Computed values

In experiments on LiNbO3 (R3c), the electron affinity is 1.5 eV.
Q: What does GGA-PBE give for the (11-20) surface plane of ferroelectric LN (d_slab = 5.1 Å)?
A: The CBM depth below vacuum is 2.88 eV.

Task: estimate the GGA-PBE result for the (001) surface plane of scheelite-type rubidium pertechnetate (I4_1/a) (d_slab = 9.8 Å).
Answer: CBM depth below vacuum 3.79 eV

Q: What does HSE06 hybrid DFT give for the (11-20) surface plane of CuPt-ordered In2PAs (R3m) (d_slab = 8.4 Å)?
A: The CBM depth below vacuum is 3.66 eV.

Task: estimate the r2SCAN meta-GGA result for the (010) surface plane of In2GaAlP4 (Cm) (d_slab = 8.0 Å).
Answer: CBM depth below vacuum 3.98 eV

Task: estimate the HSEsol result for the (100) surface plane of SnSiO4 (I-4) (d_slab = 13.1 Å).
Answer: CBM depth below vacuum 5.14 eV

Task: estimate the GGA-PBE result for the (100) surface plane of orthorhombic magnesium silicon nitride (d_slab = 8.0 Å).
Answer: CBM depth below vacuum 2.67 eV

Task: estimate the r2SCAN+D3(BJ) result for the (010) surface plane of Si2N2O (disilicon dinitride oxide) (Cmc2_1) (d_slab = 8.2 Å).
Answer: CBM depth below vacuum 3.20 eV

Task: estimate the PBE+D3(BJ) result for the (100) surface plane of Ga3As2Sb (I-4m2) (d_slab = 4.1 Å).
Answer: CBM depth below vacuum 3.86 eV

When TiO2 (phase not stated) is measured, the electron affinity is 4.1 eV (from conduction band minimum versus vacuum).
Q: What does GGA-PBEsol give for the (001) surface of TiO2 (Pnma) (9.0 Å film)?
A: The CBM depth below vacuum is 4.01 eV.

Q: What does GGA-PBE give for the (100) surface plane of YSc2Al2N5 (C2/m) (d_slab = 9.2 Å)?
A: The CBM depth below vacuum is 4.79 eV.

Q: What does GGA-PBE give for the (001) surface plane of MgHf2O5 (Cmcm) (d_slab = 5.2 Å)?
A: The CBM depth below vacuum is 2.13 eV.

Q: What does DFT-LDA give for the (110) surface of C (Fd-3m) (5.0 Å film, hydrogen-capped)?
A: The CBM depth below vacuum is 0.82 eV.

Task: estimate the PBE+D3(BJ) result for a sheet of Sb2Te3 (R-3m) (3 layers).
Answer: CBM depth below vacuum 4.30 eV

Task: estimate the GGA-PBEsol result for the (11-20) surface plane of NaSbTe2 (R-3m) (d_slab = 10.9 Å).
Answer: CBM depth below vacuum 4.02 eV

Task: estimate the HSE06@PBE result for an ultrathin sheet of BiSb3Se2Te4 (Pm) (2-layer-thick film) (remark: doubtful).
Answer: CBM depth below vacuum 3.95 eV

When ZrO2 (phase not stated) is measured, the electron affinity is 2.07 eV.
Q: What does GGA-PBE give for the (001) surface plane of baddeleyite (zirconium oxide) (d_slab = 5.3 Å)?
A: The CBM depth below vacuum is 3.10 eV.

Task: estimate the GGA-PBEsol result for an ultrathin sheet of Hf4SeS7.
Answer: CBM depth below vacuum 5.24 eV

As measured, GaAs (F-43m) has an electron affinity of 4.07 eV (300 K).
Q: What does PBE+D3(BJ) give for the (10-10) surface plane of WZ gallium(III) arsenide (d_slab = 6.9 Å)?
A: The CBM depth below vacuum is 3.86 eV.

Task: estimate the GGA-PBE result for the (11-20) surface plane of AgInTe2 (silver indium ditelluride) (R3m) (d_slab = 4.7 Å).
Answer: CBM depth below vacuum 3.90 eV

Task: estimate the GGA-PBEsol result for a sheet of Mg4IBr7.
Answer: CBM depth below vacuum 2.24 eV

Q: What does GGA-PBEsol give for the (001) surface plane of SiGe (Pmma) (H-terminated 16.8 Å slab)?
A: The CBM depth below vacuum is 3.86 eV.

Task: estimate the PBE0@PBE result for the (010) surface of NaNO2 (Imm2) (8.1 Å film).
Answer: CBM depth below vacuum 3.35 eV

Q: What does RPBE give for the (110) surface of alpha-CsCl (Pm-3m) (11.2 Å film)?
A: The CBM depth below vacuum is 0.80 eV.

Task: estimate the TPSS result for an ultrathin sheet of WMoS4.
Answer: CBM depth below vacuum 4.02 eV

Q: What does GGA-PBE give for the (010) surface plane of ZrTiO4 (zirconium titanate) (P2/c) (d_slab = 11.0 Å)?
A: The CBM depth below vacuum is 3.11 eV.

Task: estimate the GGA-PBE result for the (010) surface plane of Si3GeSn2 (Cm) (H-terminated 8.2 Å slab).
Answer: CBM depth below vacuum 3.63 eV

Q: What does HSE06 hybrid DFT give for a sheet of GeC (P63/mmc) (2 layers)?
A: The CBM depth below vacuum is 3.53 eV.

Task: estimate the WC result for the (11-20) surface of MgHgSe2 (P3m1) (6.4 Å film).
Answer: CBM depth below vacuum 3.97 eV

Q: What does r2SCAN meta-GGA give for the (11-20) surface plane of Al5P2As3 (R3m) (d_slab = 4.0 Å)?
A: The CBM depth below vacuum is 3.63 eV.

Task: estimate the HSE06@PBE result for the (11-20) surface of Zn3SeTe2 (P3m1) (4.3 Å film).
Answer: CBM depth below vacuum 2.82 eV

Experiment gives GaSe (phase not stated) an electron affinity of 3.35 eV.
Task: estimate the r2SCAN meta-GGA result for an ultrathin sheet of β-gallium(II) selenide (P6_3/mmc) (3-layer-thick film).
Answer: CBM depth below vacuum 3.82 eV

In experiments on MoO3 (Pnma), the electron affinity is 6.4 eV.
Task: estimate the DFT-LDA result for an ultrathin sheet of molybdic oxide-II (1-layer).
Answer: CBM depth below vacuum 7.12 eV